DFT results

| Compound | Symmetry | Case | Theory | Remark | Result |
|---|---|---|---|---|---|
| Hf4NiGe | I422 | neutral hafnium on the nickel site (Hf_Ni), supercell of 24 atoms | PBEsol | - | density of states within about 0.4 eV of the Fermi energy 0.998 states/eV per atom |
| Mg2RuCoSb2 | C2/c | neutral Ru-on-Sb antisite, 24-atom cell, from the pure elements | HSE06 | doubtful: it includes the strain energy of another functional's geometry | energy of formation 1.57 eV |